Simulation summary

monoclinic HfO2 [P21/c], interstitial Ti, net spin 0 μB at charge 0 and 1 μB at charge -1 by r2SCAN + one-dimensional multiphonon theory with HSE06 coupling (remark: the spin is unsure; a lower electronic state was found; such values missed their lab check badly, and real capture can be far faster) => σn(T = 300 K) for direct multiphonon capture of an electron at a defect of charge 0 1.8e-16 cm²